At the PBEsol ΔSCF on r2SCAN+rVV10 geometries level, a C atom (in C4H12N2Sn, which has no bond to the surface; bonded to 3 H and N; one of 4 alike) of reacted Sn(NMe2)4 (split into C4H12N2Sn (with no bond to the surface), C2H6N (on Si) and C3H9N (with CH3 from the slab, with no bond to the surface)) on low-cristobalite SiO<sub>2</sub> (101) facet carrying trimethylsilyloxy groups at 2.4/nm² and OH at 2.4/nm² (coverage 0.61 × 10¹⁴ cm⁻²) (remark: not checked against measurements; one of several forms of this termination; other products may be lower) shows a C 1s core-level shift relative to C bonded to 3 H and N in gas-phase Sn(NMe2)4 of -1.09 eV.

At the HSE06 ΔSCF on r2SCAN+rVV10 geometries level, a C atom (bonded to 3 H and Ga, and to Al of the surface) of intact adsorbed GaMe3 on amorphous Al2O3 with 7.2 F per nm² (coverage 0.90 per nm²) (remark: not checked against measurements; one small patch, and a learned potential made the glass; the surface is metastable, as it has a lower form; at best metastable, as a reacted form is lower; a bond of the surface opens) shows a C 1s core-electron binding energy shift (ΔCEBE) from C attached to 3 H and one Ga in gaseous Me3Ga of 1.17 eV.

At the HSE06 ΔSCF on r2SCAN+rVV10 geometries level, a C atom (in CF2; bonded to 2 F, and to Si and Ge of the surface) of reacted CF2 (inserted into a surface Ge-Si bond) on Si<sub>0.5</sub>Ge<sub>0.5</sub>(100)(2×1) surface with one hydrogen atom bonded to each end of every dimer (coverage 0.82 × 10¹⁴ cm⁻²) (remark: not checked against measurements; one random arrangement of the alloy; other products may be lower) shows a C 1s core-level shift with respect to C bound to 2 F atoms in gaseous CF<sub>2</sub> of -6.33 eV.

At the PBEsol ΔSCF on r2SCAN+rVV10 geometries level, a C atom (bonded to 3 H and C) of intact adsorbed Pt(MeCp)Me3 on bare Ru(0001) (coverage 0.99 per nm²) (remark: not checked against measurements; partly dissociated, with a bond stretched by over 18%; at best metastable, as a reacted form is lower) shows a core-level C 1s binding-energy shift (relative to C bonded to 3 H and C in gaseous Pt(MeCp)Me3, after adding the adsorbate-free surface's work function) of -0.72 eV.

According to PBEsol ΔSCF on r2SCAN+rVV10 geometries, a C atom (in CH3O3S; bonded to 3 H and S) of the adsorbed product of the step OH* + MeSO3H → O3SMe* + H2O on hydroxylated m-HfO<sub>2</sub>(-111) slab with 2.3 singly coordinated and 2.3 bridge-bonded OH groups per nm² of surface (coverage 0.76 × 10¹⁴ cm⁻²) (remark: not checked against measurements; the product may have lower forms) has a C 1s CLS (ref.: C bonded to 3 H and S in MeSO3H gas) of -0.89 eV.

At the PBEsol ΔSCF on HSE06 geometries level, a C atom (bonded to 1 N at 1.54 Å and 3 Si at 1.90 to 1.94 Å; bonded to the added N; 3.7 Å into the 4H-SiC from the interface at the Si face (0001) of 4H-SiC) at a C vacancy with 3 N in place of 3 Si beside it (charge -3; 3.8 Å into the 4H-SiC from the interface at the Si face (0001) of 4H-SiC) in a stack of SiO<sub>2</sub>/4H-SiC structure with polar interfaces (remark: atoms' shifts narrowly missed their lab check; one small model of the interface; includes a wider rearrangement of the stack; atoms move off their sites) shows a C 1s core-level shift relative to the mean binding energy inside defect-free 4H-SiC of 0.30 eV, an initial-state term of the C 1s XPS chemical shift, measured from the mean peak position within the 4H-SiC of the defect-free model of 0.32 eV and a screening contribution to the C 1s binding-energy shift, referenced to the average peak position inside the 4H-SiC without the defect of -0.02 eV.

At the PBEsol ΔSCF on r2SCAN+rVV10 geometries level, a C atom (bonded to H and 2 C; one of 5 alike) of intact adsorbed benzaldehyde on Mo(110), with half a layer of O in threefold hollows (2×1) (coverage 0.89 per nm²) (remark: not checked against measurements) shows a core-level C 1s binding-energy shift (relative to C bonded to H and 2 C in gaseous benzaldehyde, 1.38 and 1.39 Å from its heavy neighbours, after adding the adsorbate-free surface's work function) of -1.72 eV.

At the PBEsol ΔSCF on r2SCAN geometries level, the C<sub>O</sub>-C<sub>O</sub> complex in ordered Hf<sub>0.5</sub>Zr<sub>0.5</sub>O<sub>2</sub> (space group Pc) (polar orthorhombic phase, Hf and Zr in alternate (001) planes, charge -2, on the O site with 2 Hf at 2.12 to 2.24 Å and 2 Zr at 2.15 to 2.26 Å and the O site with 2 Zr at 2.03 to 2.16 Å and 1 Hf at 2.13 Å, atom: C with 1 C at 1.52 Å, 2 Hf at 2.15 to 2.24 Å and 2 Zr at 2.16 to 2.29 Å, part of the defect) (remark: such values missed their lab check) shows a C 1s core-level binding energy shift relative to substitutional C on the O site in charge state -2 of 1.50 eV.

At the PBEsol ΔSCF on r2SCAN+rVV10 geometries level, a C atom (bonded to 2 H, N and C; one of 2 alike) of intact adsorbed HNEt2 on pristine p(2×2)-reconstructed Si(100) with buckled dimers (coverage 0.85 × 10¹⁴ cm⁻²) (remark: not checked against measurements) shows a core-level C 1s binding-energy shift (relative to C bonded to 2 H, N and C in gaseous HNEt2) of 0.11 eV.

At the PBEsol ΔSCF on r2SCAN+rVV10 geometries level, a C atom (in C4H8O; bonded to H, O and C, and to N of the surface) of reacted butanal (inserted into a surface Si-N bond) on amorphous Si<sub>3</sub>N<sub>4</sub> slab terminated by NH<sub>2</sub> (4.3 nm⁻²) and NH (4.3 nm⁻²) (coverage 0.86 × 10¹⁴ cm⁻²) (remark: not checked against measurements; one small patch, and a learned potential made the glass; the surface is metastable, as it has a lower form; other products may be lower) shows a core-level C 1s binding-energy shift (relative to C bonded to H, O and C in gaseous butanal) of -2.67 eV.

According to PBEsol ΔSCF on r2SCAN+rVV10 geometries, a C atom (in C4H12N, which has no bond to the surface; bonded to 3 H and C) of reacted BuNH2 (turned into C4H12N (with H from the slab, with no bond to the surface)) on hydroxylated anatase TiO<sub>2</sub>(001) at a terminal OH coverage of 4.7 nm⁻² (coverage 0.78 × 10¹⁴ cm⁻²) (remark: not checked against measurements; the real surface's full reconstruction is left out; other products may be lower) has a core-level C 1s binding-energy shift (relative to C bonded to 3 H and C in gaseous BuNH2) of -0.27 eV.

At the PBEsol ΔSCF on r2SCAN+rVV10 geometries level, a C atom (in CH3; bonded to 3 H, and to Ir of the surface) of reacted ZnMe2 (split into CH3Zn (on Ir) and CH3 (on Ir)) on 0.25 ML O(fcc)/Ir(111)-(2×2) (coverage 0.98 × 10¹⁴ cm⁻²) (remark: not checked against measurements; other products may be lower) shows a core-level C 1s binding-energy shift (relative to C bonded to 3 H and Zn in gaseous ZnMe2, after adding the adsorbate-free surface's work function) of -1.35 eV.

According to r2SCAN ΔSCF on r2SCAN+rVV10 geometries, a C atom (bonded to H, O and C, and to 2 W of the surface) of intact adsorbed MeCHO on adsorbate-free W (110) facet (coverage 0.88 × 10¹⁴ cm⁻²) (remark: not checked against measurements) has a core-level C 1s binding-energy shift (relative to C bonded to H, O and C in gaseous MeCHO, after adding the adsorbate-free surface's work function) of -3.46 eV, an initial-state part of the C 1s shift (relative to C bonded to H, O and C in gaseous MeCHO, after adding the adsorbate-free surface's work function) of 0.87 eV and a final-state (screening) part of the C 1s shift (relative to C bonded to H, O and C in gaseous MeCHO, after adding the adsorbate-free surface's work function) of -4.33 eV.